DFT results

(311)-oriented Ta1 W1 surface [Fd-3m], t_film = 7.7 Å; r2SCAN meta-GGA; density of states within about 0.2 eV of the Fermi energy: 0.943 states/eV per atom